First-principles data

formula  space group  functional  defect-free London length λL [nm]  clean-limit coherence length [nm]  superconducting gap anisotropy on the Fermi surface [%]  λ × mean-squared phonon energy [meV²]
CaAlSi  I4_1md  PBEsol  73  49  35  255